Computed values

Calculations on a Cl atom (bonded to Hf of the surface) of reacted SiMeCl3 (split into CH3Cl2Si (on O) and Cl (on Hf)) on amorphous HfO₂ with a surface OH density of 6.7 nm⁻² (θ = 0.84 nm⁻²) with r2SCAN+rVV10 (remark: one small patch, and a learned potential made the glass; other products may be lower) yield a bond length Cl-Hf (to the surface) of 2.56 Å and a height above the adsorbate-free surface's top heavy atom of -1.1 Å.